Task: estimate the r2SCAN result for niocalite (Ca<sub>7</sub>NbSi<sub>4</sub>O<sub>17</sub>F).
Answer: Bader partial charge averaged over Ca sites 1.64 e, Bader partial charge averaged over Nb sites 2.87 e, Bader partial charge averaged over Si sites 3.31 e, Bader partial charge averaged over O sites -1.57 e and Bader partial charge averaged over F sites -0.86 e

Q: What does r2SCAN give for Y<sub>2</sub>AuZn<sub>4</sub>Al<sub>3</sub> (P-4m2)?
A: The V<sub>zz</sub> at the Y nucleus is 3.65 ×10²¹ V/m² and the Y-site field-gradient asymmetry parameter is 0.03.

Q: What does r2SCAN give for Li<sub>2</sub>AgRhCl<sub>6</sub> (R3)?
A: The splitting of the top two valence bands is 0.00 eV.

Q: What does r2SCAN give for ErIrGe2 (Immm)?
A: The nearest-neighbour Ge–Ge distance is 2.45 Å, the NN Ir–Ge separation is 2.45 Å, the NN Er–Ge separation is 2.91 Å and the NN Er–Ir separation is 3.14 Å.

Q: What does r2SCAN give for MnRhTiS<sub>4</sub> (Cm)?
A: The Fermi-level DOS projected onto Mn 3d orbitals (per eV per Mn atom) is 0.21, the Fermi-level DOS projected onto Rh 4d orbitals (per eV per Rh atom) is 0.51, the Fermi-level DOS projected onto Ti 3d orbitals (per eV per Ti atom) is 0.53 and the Fermi-level DOS projected onto S 3p orbitals (per eV per S atom) is 0.12.

Q: What does r2SCAN give for YScRuPt (F-43m)?
A: The density of states at the Fermi energy is 0.34 per eV per atom.

Task: estimate the r2SCAN result for RuZn$_{3}$K$_{2}$F$_{12}$ (R$\bar{3}$m).
Answer: magnetic moment at the Ru site 1.19 Bohr magnetons

Task: estimate the r2SCAN result for the 119Sn Mössbauer resonance in LaAg<sub>2</sub>SnGe (I4mm).
Answer: Sn isomer shift δ (vs. CaSnO<sub>3</sub> or SnO<sub>2</sub>) 1.78 mm/s, Mössbauer quadrupole splitting of tin -0.69 mm/s, V<sub>zz</sub> at the Sn nucleus 8.30 ×10²¹ V/m² and Sn-site field-gradient asymmetry parameter 0.00

Task: estimate the r²SCAN+rVV10 result for CsIn<sub>2</sub>AcBr<sub>6</sub> (R3).
Answer: Cs 5p PDOS per atom integrated over occupied states 6.0, occupied Cs 5p band center relative to the valence band maximum -7.61 eV, In 5s PDOS per atom integrated over occupied states 1.9, occupied In 5s band center relative to the valence band maximum -2.22 eV, In 5p PDOS per atom integrated over occupied states 0.9 and Ac 6d PDOS per atom integrated over occupied states 1.6

Q: What does r2SCAN give for Mg3HfZr (P63mc)?
A: The density of states at the Fermi energy is 0.66 per eV per atom.

Task: estimate the r²SCAN+U result for Ag<sub>2</sub>CrO<sub>2</sub> (P-3m1).
Answer: V<sub>zz</sub> at the Ag nucleus -11.6 ×10²¹ V/m², Ag-site field-gradient asymmetry parameter 0.00, V<sub>zz</sub> at the Cr nucleus 2.64 ×10²¹ V/m², Cr-site field-gradient asymmetry parameter 0.00, Cr quadrupolar coupling constant C<sub>Q</sub> (absolute value) 9.56 MHz and highest Cr NQR frequency 4.78 MHz

Task: estimate the r2SCAN result for Sr<sub>3</sub>Ir<sub>2</sub>Ga<sub>3</sub> (Cmcm).
Answer: ratio of absorption cross-section to particle volume for a small sphere suspended in water at wavelengths of 400 to 700 nm 20 μm²/μm³ and ratio of absorption cross-section to particle volume for a small sphere suspended in water at wavelengths of 700 to 1350 nm 7.6 μm²/μm³